Simulation summary

According to r²SCAN+rVV10 shifted to the HSE06 gap, Tl2OsCl6 in C2/m has a refractive index along the b axis at 589 nm of 2.27 and a n(589 nm) at 4° from the a axis of 2.43.
According to DFT-r2SCAN, Cu₃SiO₄ in I4̄2m has a colour coordinate b* of -6 and a CIELAB chroma of 6.
At the DFT-r2SCAN level, Mg₂PtZn₃ in R3̄m shows a Vzz(Pt) of -7.42 ×10²¹ V/m² and an EFG asymmetry parameter η at the Pt site of 0.01.
According to r²SCAN+rVV10 shifted to the HSE06 gap, C₂₂H₃₀N₄O₁₂Zn₃ in P1̄ has a limiting efficiency of a 0.5-micrometre-thick solar cell based on the direct absorption spectrum of 1.1 %.
At the r²SCAN+rVV10 with HSE06 band edges level, monolayer Bi2Se3 on Pt(111) (remark: this method failed a lab check: a barrier's change between two contacts, against spectra) shows a Schottky barrier Φn of -0.613 eV.
According to r²SCAN with HSE06 band edges, a Nb-for-Ti substitution in Cs₃LiTi₇O₁₆ in P1 (site 1a at 0.28 0.4 0.37, in the growth that favours it most) has a formation energy (EF = Eg/2) of -1.26 eV.
At the r²SCAN+rVV10 level, amorphous SbS (atomic ratio Sb:S = 38:62) shows an electronic dielectric constant εel of 7.43 and an ε_static of 16.3.
At the r²SCAN+rVV10 level, MgMnTe2 in P-4m2 shows a root-mean-square displacement of Mg along one axis at 298 K of 0.150 Å, a root-mean-square displacement of Mn along one axis at 298 K of 0.146 Å and a root-mean-square displacement of Te along one axis at 298 K of 0.138 Å.
According to r²SCAN+rVV10, La₆CP₂ in P2₁/c has a net magnetic moment μ of 0.00 μB per atom.
At the r²SCAN with spin–orbit coupling level, FeRuRh₂ in P4/mmm shows a Fe orbital moment for magnetization along the a axis of 0.066 Bohr magnetons.
According to DFT-r2SCAN, Mg4IrPtSn2 in P-6m2 has a Vzz(Ir) of -3.07 ×10²¹ V/m², an EFG asymmetry parameter η at the Ir site of 0.00, an abs(CQ) for Ir of 60.5 MHz, a highest nuclear quadrupole resonance frequency of iridium of 30.3 MHz, a Vzz(Pt) of 2.77 ×10²¹ V/m² and an EFG asymmetry parameter η at the Pt site of 0.00.
According to r²SCAN with HSE06 band edges, a vanadium-for-Pb substitution in K₂Pb(SO₄)₂ in R3̄m (remark: further charges may be stable) has a classical barrier for electron capture by multiphonon emission at a center of charge +1 of 0.50 eV.
At the r²SCAN+U level, NaHgNpBr₆ in P312 shows a Vzz(Hg) of 1.02 ×10²¹ V/m² and an EFG asymmetry parameter η at the Hg site of 0.66.
According to DFT-r2SCAN, Y₂PtAl₃ in P6₃/mmc has a Vzz(Pt) of 3.31 ×10²¹ V/m² and an EFG asymmetry parameter η at the Pt site of 0.00.
According to DFT-r2SCAN, the 193Ir Mössbauer spectrum of Nb14FeIr in P4/mmm has a quadrupole splitting ΔEQ of Ir of 0.38 mm/s, a Vzz(Ir) of 2.47 ×10²¹ V/m² and an EFG asymmetry parameter η at the Ir site of 0.00.
According to r²SCAN+rVV10, Bi₄Si₃O₁₂(110) [I4̄3d] on IrF₃(101̄4) [R3̄c] has a work of separation per unit area of 1.85 J/m2.